Calculated properties

formula, space group, theory, remark, result
YNiSiN, P4/nmm, TPSS, doubtful: it includes the strain energy of another functional's geometry, E_form -1.18 eV per atom
Ga2Sb2TeS3Se2, P1, DFT-r2SCAN, -, volume 29.6 A^3/atom
tetragonal Ga₄BP₅, #119, r²SCAN+rVV10, -, computed minimum direct band gap 0.869 eV
rhombohedral La₂AlGaO₆, #148, DFT-PBEsol, -, volume 11.2 A^3/atom